Within HSE06 on r2SCAN+rVV10 geometries, Zn0.67Mg0.33O in the NaCl (B1) structure containing 4.17% calcium on the metal sites (zero stress, one Zn30Mg16Ca2O48 special quasirandom structure (SQS)) (remark: the same calculation in r2SCAN+rVV10 missed its lab check) is found to have an energy relative to the wurtzite phase of 100.4 meV per formula unit.

layered hexagonal (held flat) Al0.75Sc0.25N with Si on 2.08% of the cation sites and C on 2.08% of the anion sites (stress-free, one quasi-random Al35Sc12SiCN47 cell) was studied in HSE06 on r2SCAN+rVV10 geometries (remark: not checked against measurements), where its energy relative to the wurtzite phase equals 124.3 meV per formula unit.

layered hexagonal (held flat) ZnO with Zr on 4.17% of the cation sites and compensating vacancies on 4.17% of the cation sites (stress-free, one quasi-random Zn44Zr2O48 cell) was studied in r2SCAN meta-GGA (remark: not checked against measurements), where its energy relative to the wurtzite phase equals 82.7 meV per formula unit.

Within DFT (PBEsol), layer-ordered Y-substituted AlN (layered hexagonal, no buckling allowed, 16.7 cation% Y in total, all in alternate basal planes) (Al40Y8N48 cell at its equilibrium lattice parameters) (remark: not checked against measurements) is found to have an energy relative to the wurtzite phase of 214.1 meV per formula unit.

Within r2SCAN meta-GGA, NaCl-type Al0.67Sc0.33N with silicon substituting for 8.33% of the cations and carbon for 8.33% of the anions (zero stress, one Al28Sc16Si4C4N44 special quasirandom structure (SQS)) (remark: the same calculation in r2SCAN+rVV10 missed its lab check) is found to have an energy relative to the wurtzite phase of 240.9 meV per formula unit.

Within HSE06 on r2SCAN+rVV10 geometries, layered hexagonal (held flat) AlN with Ga on 4.17% of the cation sites and Lu on 4.17% of the cation sites (stress-free, one quasi-random Al44Ga2Lu2N48 cell) (remark: not checked against measurements) is found to have an energy relative to the wurtzite phase of 226.2 meV per formula unit.

Within r2SCAN meta-GGA, (Zn, Ti) co-doped layered hexagonal Al0.67Sc0.33N with 8.33% Zn and 8.33% Ti on the cation sites, layers held flat (zero stress, one Al24Sc16Ti4Zn4N48 special quasirandom structure (SQS)) (remark: not checked against measurements) is found to have an energy relative to the wurtzite phase of 53.5 meV per formula unit.

Within HSE06 on r2SCAN+rVV10 geometries, layered hexagonal (held flat) Zn0.67Mg0.33O with La on 4.17% of the cation sites and compensating vacancies on 2.08% of the cation sites (stress-free, one quasi-random Zn29Mg16La2O48 cell) (remark: not checked against measurements) is found to have an energy relative to the wurtzite phase of 55.1 meV per formula unit.

Sr/Hf co-doped rocksalt AlN with 12.5% Sr and 12.5% Hf on the cation sites (zero stress, one Al36Sr6Hf6N48 special quasirandom structure (SQS)) was studied in r2SCAN+rVV10 (remark: this method missed its lab check), where its energy relative to the wurtzite phase equals 338.4 meV per formula unit.

Within r2SCAN+rVV10, (B, Gd) co-doped layered hexagonal AlN with 4.17% B and 4.17% Gd on the cation sites, layers held flat (zero stress, one Al44B2Gd2N48 special quasirandom structure (SQS)) (remark: not checked against measurements) is found to have an energy relative to the wurtzite phase of 273.4 meV per formula unit.

Within r2SCAN+rVV10, Ca/Sn co-doped rocksalt GaN with 12.5% Ca and 12.5% Sn on the cation sites (zero stress, one Ga36Ca6Sn6N48 special quasirandom structure (SQS)) (remark: this method missed its lab check) is found to have an energy relative to the wurtzite phase of 558.0 meV per formula unit.

Dy-doped layered hexagonal AlN (25% of cation sites, layers held flat) (zero stress, one Al36Dy12N48 special quasirandom structure (SQS)) was studied in r2SCAN+rVV10 (remark: not checked against measurements), where its energy relative to the wurtzite phase equals 250.6 meV per formula unit.

Within DFT-LDA, cubic zinc-blende AlN with 12.5% of the cations substituted by B and 12.5% by La (zero stress, one Al36B6La6N48 special quasirandom structure (SQS)) (remark: not checked against measurements) is found to have an energy relative to the wurtzite phase of 29.2 meV per formula unit.

Within r2SCAN meta-GGA, Zn-doped layered hexagonal BeO (33.3% of cation sites, layers held flat) (zero stress, one Be32Zn16O48 special quasirandom structure (SQS)) (remark: not checked against measurements) is found to have an energy relative to the wurtzite phase of 243.9 meV per formula unit.

sphalerite-type ZnO with La occupying 4.17% of the cation sublattice and compensating vacancies occupying 2.08% of it (zero stress, one Zn45La2O48 special quasirandom structure (SQS)) was studied in r2SCAN+rVV10 (remark: not checked against measurements), where its energy relative to the wurtzite phase equals 15.1 meV per formula unit.

Within DFT-LDA, sphalerite-type GaN with P on 2.08% of the anion positions (Ga48PN47 cell at its equilibrium lattice parameters) (remark: not checked against measurements) is found to have an energy relative to the wurtzite phase of 8.5 meV per formula unit.